Simulation summary

| Formula | Symmetry | Functional | Bulk modulus [GPa] |
|---|---|---|---|
| Y3In | P63/mmc, No. 194 | DFT-r2SCAN | 51 |
| Ca2Ir4Ga3Sn | P-4m2 | DFT-r2SCAN | 127 |
| Ca5CuZn4 | P4/mmm, No. 123 | DFT-r2SCAN | 37 |
| CuIn2Se2S2 | C2, No. 5 | r2SCAN+rVV10 | 39 |
| ScRhGe | Pnma, No. 62 | DFT-r2SCAN | 147 |
| Li8ThSe6 | R-3, No. 148 | DFT-r2SCAN | 37 |
| Sr6Co4O13 | C2/m, No. 12 | r2SCAN+U | 119 |
| CaCuMg14O16 | Pmmm, No. 47 | DFT-r2SCAN | 162 |
| ReO3-type UO3 | - | DFT-r2SCAN | 162 |
| CaLaCo4Ge4 | P4/mmm, No. 123 | DFT-r2SCAN | 96 |
| Sc2TiPd9 | P4/mmm, No. 123 | DFT-r2SCAN | 170 |
| Mn2CrGe | F-43m, No. 216 | DFT-r2SCAN | 96 |